Calculated properties

## Sr3CeTi4O12 (Pm)
r2SCAN+U results
states at the Fermi level per eV per atom of its element (Sr 4d): 0.016
states at the Fermi level per eV per atom of its element (Ce 5d): 0.029
states at the Fermi level per eV per atom of its element (Ce 4f): 0.028
states at the Fermi level per eV per atom of its element (Ti 3d): 0.67
states at the Fermi level per eV per atom of its element (O 2p): 0.017

## Sc5Ir4Pd (P4/mmm)
r²SCAN results
states at the Fermi level per eV per atom of its element (Sc 3d): 0.22
states at the Fermi level per eV per atom of its element (Ir 5d): 0.14
states at the Fermi level per eV per atom of its element (Pd 4d): 0.16

## La3YSb2 (Ibam)
r2SCAN+rVV10 results
states at the Fermi level per eV per atom of its element (La 5d): 0.75
states at the Fermi level per eV per atom of its element (La 4f): 0.058
states at the Fermi level per eV per atom of its element (Y 4d): 0.58
states at the Fermi level per eV per atom of its element (Sb 5s): 0.007
states at the Fermi level per eV per atom of its element (Sb 5p): 0.085

## monoclinic CoInY₄ (#15)
r²SCAN results
states at the Fermi level per eV per atom of its element (Y 4d): 0.75
states at the Fermi level per eV per atom of its element (Co 3d): 0.37
states at the Fermi level per eV per atom of its element (In 5s): 0.019
states at the Fermi level per eV per atom of its element (In 5p): 0.46